At the DFT (r2SCAN) level, carbon at the aluminum position complexed with zinc at the aluminum position in alpha-Al2O3 (R-3c) (q = +1, point group C1) shows a mean C–O distance (defect C to 3 O neighbours) of 1.296 angstrom and a total spin moment m_spin of 1 μB.